DFT results

gas-phase reaction of Rh(CH$_{2}$CHCH$_{2}$)(CO) with CH$_{3}$OH giving the oxidative-addition product RhH(CH$_{2}$CHCH$_{2}$)(CH$_{3}$O)(CO) | ωB97X-D3(BJ) | Hirshfeld charge of Rh in the first reactant: 0.19 e | bond distance d(O–H) (reactant 2, reacting bond): 0.96 angstrom | Mayer bond order of the reacting O-H bond in the second reactant: 0.98 | Hirshfeld charge on O in the second reactant: -0.26 e
formation of RhCl₃(CO)₂ from RhCl(CO)₂ and Cl₂ by gas-phase oxidative addition | ωB97X-D3(BJ) | Hirshfeld charge of Rh in the first reactant: 0.27 e | Cl-Cl bond length (reacting bond, second reactant): 1.98 angstrom | Cl–Cl Mayer BO (reacting bond of reactant 2): 1.10 | Hirshfeld partial charge on Cl at the reaction site of the second reactant: 0 e